We ran transition-state theory on r²SCAN+rVV10 on the reaction AsH2C(CH3)3(g) → AsHC(CH3)3* + H* (dissociative adsorption; AsHC(CH3)3 goes to the Ge atom and H to the Sn atom) at neighbouring atoms of two dimers in one row (bare Ge and bare Sn) on clean Ge(001)-2×1 (2.56 nm² cell) (remark: this method missed its lab check on barriers) and found that its base-10 logarithm of the rate constant (s⁻¹) at 300 °C, with the adsorbed state as the initial state is 6.9, its base-10 logarithm of the rate constant (s⁻¹) at 400 °C, with the adsorbed state as the initial state is 7.7 and its base-10 logarithm of the rate constant (s⁻¹) at 500 °C, with the adsorbed state as the initial state is 8.4. When a shorted capacitor of wurtzite AlN (0001) between Pt(111) electrodes (8 cation planes thick, fcc Pt strained to fit the film, abrupt single-domain model, with 1/3 H added for each outermost cation at its top interface, polarized away from the top interface, at the interface that the polarization points toward) is calculated with r²SCAN+rVV10 (remark: not checked against measurements; an electrode reconstructed), the film–electrode spacing, measured from the outermost cations to the first electrode plane is 2.35 Å, the buckling of the first electrode layer is 0.13 Å, the areal charge density σ of the nearer electrode half from Bader analysis is -6.93 e/nm², the average net Bader charge of the outermost N in the film is -2.35 e and the furthest extent of the film's nitrogen beyond its last cation layer towards the electrode is -0.62 Å. We ran r²SCAN on an In atom (with a share of the trapped electrons; neighbours O at 2.18, 2.20, 2.28, 2.45 and 2.45 Å; nearest metal Ga at 2.65 Å; 4.14 Å from the defect) at interstitial H (charge -1; as a hydroxyl; nearest metals Ga at 2.4 Å, Zn at 2.6 Å, In at 2.8 Å, Ga at 3.0 Å and Ga at 3.1 Å) in a-InGaZnO (In:Ga:Zn = 2:3:1) (remark: a learned potential made the glass; metals trap two of the electrons, and in HSE06 such forms are almost never as stable as charge +1; includes a lasting rearrangement of the glass) and found that its Δn$_{s}$ in the atomic sphere relative to the same atom without the defect is 0.11. We ran HSE06-D3(BJ)//r²SCAN+rVV10 with a CCSD(T) cluster correction on the etch step (*Si)SiF3 + Cl(g) → *Si• + SiClF3(g) (Cl• breaking the last Si-Si back bond; once the site has reacted with 2 F2) on F-terminated Si(110) with one F per top-layer Si atom (1.25 nm² cell) (remark: this method missed its lab check on barriers; a barrierless path may exist; semilocal DFT tends to lower or remove radicals' barriers; without the halogen atom's spin-orbit coupling) and found that its transition state energy with respect to the separated reactants is 0.45 eV. When the recoil ejection of Ti from the surface of O-substituted TiN(100) (11.2 O per nm² on N sites), initially bare (kick along the outward normal to the Ti atom, which has 5 Ti-O bonds to the surface and lies 0.88 Å below the highest atom, 0.71 nm² cell at 0 K) is calculated with RPBE on r²SCAN geometries (remark: not checked against measurements; the free atom's calculated spin isn't the real one's), the neutral Ti removal energy at frozen geometry is 5.48 eV. When one Br guest atom on suspended monolayer graphene with a V$_{2}$ vacancy in which the 4 rim carbons are replaced by O (at the transition state for passing through) is calculated with r²SCAN+rVV10 (remark: bonds of the sheet break open; within the noise), the fixed-sheet ν̃_harm of the 3rd highest guest mode is 26 cm-1. We ran HISS + one-dimensional multiphonon theory with HSE06 coupling on the (Sc$_{Si}$–V$_{C}$) defect complex in 4H-CSi (on the hexagonal site of C and the quasi-cubic site of Si, net spin 0 μB at charge +1 and 1 μB at charge 0) (remark: from an extrapolated curve; other routes probably dominate; such values missed their lab check badly, and real capture can be far faster) and found that its direct multiphonon electron capture cross-section at 300 K, charge state +1 is 4.8e-20 cm². We ran harmonic transition-state theory on r²SCAN+rVV10//rev-vdW-DF2 on the reaction Ir(C2H4)2(Cp)* → Ir(cyclo[CCHCHCHCH])(C2H4)2* + H* on Ir(111) precovered with 1.2 (Cp) per nm² (1.61 nm² cell) (remark: the same calculation in rev-vdW-DF2 missed its lab check on clean surfaces' barriers; any barrier to entering the layer is left out; may be too fast, as any rise to the separated fragments isn't counted) and found that its log10 of the probability of reaction per impinging gas molecule at 300 °C, provided the layer does not block it is 0.0. We ran LAK on r²SCAN geometries on the R3m phase of InGaZnO$_{4}$ with yttrium impurities occupying 6.25% of the zinc lattice sites (7.7×10²⁰ per cm³) (crystal with Ga and Zn in separate layers, periodic array of neutral dopants, at the undoped r2SCAN lattice, no spin-orbit coupling) (remark: not checked against measurements) and found that its Fermi energy E$_{F}$ above the conduction-band minimum (CBM) is 0.954 eV. We ran rev-vdW-DF2 on a bilayer of GaSe-type Ga2SSe (S-Ga-Ga-Se from the bottom) on PtSe2 in AbC CbbC stacking (sites lettered from the bottom, anions in capitals, strained to a common lattice) (remark: not checked against measurements; sensitive to the choice of valence shells) and found that its energy relative to AbC AccA stacking is 77.62 meV per unit cell and its interlayer distance between facing atomic planes is 3.767 Å. We ran HSE06 on a Ta$_{Al}$ center in AlN (net spin 2 μB at charge 0 and 3 μB at charge -1) and found that its offset ΔQ of the potential energy curve minima for charge states 0 and -1 is 2.95 amu^½ Å and its largest atom displacement on changing charge state, 0/-1 is 0.19 Å. We ran HSE06-D3(BJ)//r²SCAN+rVV10 with a ωB97M-V cluster correction on the reaction Ga-O-H* + Sn(NMe2)4 → Ga-O-Sn(NMe2)3* + HNMe2 (next cycle's ligand exchange; following O-H* + GaMe3 → O-GaMe2* + CH4 and then O-GaMe2* + H2O → O-GaMe(OH)* + CH4 and then O-GaMe(OH)* + H2O → O-Ga(OH)2* + CH4; the grafted Ga is bonded to one O and one OH of the surface) on α-cristobalite SiO2(101) with 4.9 single silanols per nm² (1.63 nm² cell) (remark: not checked against measurements; the starting surface has a lower form) and found that its ΔE$_{rxn}$ (separated reactants → separated products) is -1.44 eV, its ΔE$_{rxn}$ from separated reactants to products still adsorbed on the surface is -2.63 eV and its energy cost of releasing the product molecule from the surface into the gas phase is 1.19 eV. When the (Si$_{Zr}$–O$_{i}$) defect complex in monoclinic O$_{2}$Zr (space group #14) (charge +1, at a 3-fold site of O, C1 symmetry, atom: the defect's Si, with 6 O as neighbours) is calculated with r²SCAN, the largest wavenumber from the one-atom partial Hessian (rest of the lattice frozen) is 568 cm-1, the second-highest vibrational wavenumber from the single-atom partial Hessian (all other atoms frozen) is 449 cm-1 and the lowest vibrational wavenumber from the single-atom partial Hessian (all other atoms frozen) is 422 cm-1. We ran PBEsol ΔSCF on r²SCAN+rVV10 geometries on a surface Hf atom (bonded to 6 O, and to O of the adsorbate; 1.3 Å below the adsorbate-free surface's top heavy atom) beside intact adsorbed H2O2 on bare ($\bar{1}$11) surface of monoclinic HfO$_{2}$ (coverage 0.76 per nm²) (remark: its lab check passed, but had no case like this; its calibration, in a metal, may not carry over; at best metastable, as a reacted form is lower; less sure for a transition metal in a compound) and found that its Hf 4f7/2 BE (vs. E$_{vac}$ of the adsorbate-free surface, one-point calibration to experiment) is 21.24 eV. When the product complex of the gas-phase ligand exchange Ir(Me-amd)(CO)2 + Zn(C2H5)2 → Ir(C2H5)(CO)2 + Zn(Me-amd)(C2H5) (singlet; Me-amd: N,N'-dimethylacetamidinate) is calculated with ωB97X-D3(BJ), the entropy relative to the separated reactants at 298 K and 1 bar is -208.3 J/(mol K), the iridium–zinc interatomic distance for the additional bond joining the reactants is 2.51 Å, the MBO(Ir–Zn) for the additional bond between reactants 1 and 2 is 0.44 and the Σq_Hirshfeld (atoms of reactant 1) is 0.00 e. We ran optB88-vdW//rev-vdW-DF2 on the Mo(C$_{6}$H$_{6}$)$_{2}$/Mo(321) adsorption system (remark: the same calculation in rev-vdW-DF2 missed its lab check on binding energies; an adsorbate's ring lies on the surface, and has nearly left its metal) and found that its G$_{ads}$ (harmonic), 10 Pa, 200 °C is -3.90 eV, its G$_{ads}$ (harmonic), 10 Pa, 300 °C is -3.63 eV and its G$_{ads}$ (harmonic), 10 Pa, 400 °C is -3.37 eV. When interstitial oxygen in amorphous gallium zinc oxide (Ga:Zn = 1:2) (at a site where it rests at charge 0 as a peroxide ion, with O bonded to Zn at 1.96 Å, Ga at 1.98 Å, and O bonded to Ga at 1.89 Å, Zn at 2.08 Å) is calculated with HISS (remark: a learned potential made the glass; not checked against measurements, and a related check on crystals missed; a single hole may be bound too weakly; one site in one model), the effective Hubbard correlation energy U of the defect is -0.63 eV. When (CH3)2NNH2* dissociation into N(CH3)2* and NH2* on Ru(0001) with 5.9 preadsorbed CH3 per nm² (surface cell area 1.02 nm²) is calculated with harmonic transition-state theory on RPBE//rev-vdW-DF2 (remark: any barrier to entering the layer is left out; may be too fast, as any rise to the separated fragments isn't counted), the log10 of the probability of reaction per impinging gas molecule at 300 °C, provided the layer does not block it is -15.2. We ran r²SCAN+rVV10 on near-interfacial V_O in an amorphous La$_{2}$O$_{3}$/SiO$_{2}$ bilayer, both layers amorphous (1.2 Å into the amorphous SiO2 from interface 1, total charge 0, reaction: Si-Si + H2O → Si-OH + H-Si) (remark: one path at one site in one model; the reactants have a lower arrangement; not checked against measurements) and found that its initial-state energy, E$_{IS}$, with the lone neutral site and H$_{2}$O in the gas phase as the energy zero is -0.47 eV. When an Y$_{La}$ center in hexagonal La$_{2}$O$_{3}$ (charge 0) is calculated with r²SCAN (remark: such values missed their lab check), the initial-state O 1s core-level binding-energy shift relative to the perfect crystal, averaged over 2 atoms 2.2 Å from the defect center is -0.05 eV, the initial-state O 1s core-level binding-energy shift relative to the perfect crystal, averaged over 2 atoms 2.3 Å from the defect center is -0.06 eV, the initial-state O 1s core-level binding-energy shift relative to the perfect crystal, averaged over 3 atoms 2.7 Å from the defect center is -0.03 eV and the O 1s initial-state CLS (binding-energy scale, perfect-crystal reference) of one atom at a distance of 3.8 Å from the defect centre is -0.07 eV. We ran PBE0-D3(BJ)/SMD//B3LYP-D4 with no outer waters on the aqueous equilibrium [VO(H3SiO4)(OH)(H2O)3]⁺ + H4SiO4 ⇌ [VO(H3SiO4)2(H2O)3]⁺ + H2O (ligand, in any protonation state: silicate) (remark: not checked against measurements, and ωB97M-V/SMD's mean absolute error on binding constants is 9.3 log units) and found that its base-10 logarithm of the equilibrium constant at 25 °C is -0.2. When a Ga atom (with a share of the trapped electrons; neighbours O at 1.90, 1.91, 2.09 and 2.21 Å; nearest metal In at 2.65 Å; 1.59 Å from the defect) at an O vacancy (charge 0; the missing O was bonded to 1 In and 2 Ga; nearest metals In at 1.5 Å, Ga at 1.6 Å, Ga at 2.4 Å, Zn at 2.7 Å and In at 3.4 Å) in a-InGaZnO (In:Ga:Zn = 3:1:1) is calculated with HSE06 on r²SCAN geometries (remark: such values missed their lab check; a learned potential made the glass), the ⁷¹Ga C_Q is 20.2 MHz and the asymmetry η$_{Q}$ of the quadrupole coupling tensor is 0.21. When amorphous Ir$_{24}$Ta$_{36}$N$_{40}$ (a-Ir$_{24}$Ta$_{36}$N$_{40}$) (melt-quenched, atoms at rest) is calculated with LDA + Kubo-Greenwood on PBEsol geometries (remark: the same calculation in r2SCAN missed its lab check on glasses; the true value may be far higher, owing to localization; its elements have begun to separate, so it may depend on the cell's size; a learned potential made the glass), the residual resistivity is 370 μΩ cm. We ran HSE06 on r²SCAN geometries on an O atom (bonded to 1 In and 2 Ga; 2.75 Å from the defect) at an O vacancy with one H 2.8 Å away (charge -1; as H on metal; the missing O was bonded to 3 Ga; the metals nearest to the vacant site are Ga at 1.5 Å, Ga at 1.7 Å, Ga at 2.2 Å, Ga at 3.2 Å and Ga at 3.3 Å) in In-Ga-O in the amorphous phase (In:Ga at. ratio 1:5) (remark: such values missed their lab check; a learned potential made the glass; metals trap two of the electrons, and in HSE06 such forms are almost never as stable as charge +1) and found that its electric quadrupole coupling constant C_Q of the O-17 nucleus is -4.33 MHz.